Calculated properties

Q: What does r2SCAN+rVV10 give for a surface Hf atom (bonded to 6 O, and to N of the adsorbate; 0.8 Å below the adsorbate-free surface's top heavy atom; one of 2 alike) beside intact adsorbed ZrCp(NMe2)3 on pristine monoclinic HfO2(-111) (adsorbed at a surface density of 0.76 × 10¹⁴ per cm²)?
A: The minimum bond distance r_min(Hf–O) is 2.09 Å, the Hf-O bond length (max) is 2.26 Å and the d(Hf–N_ads) is 2.30 Å.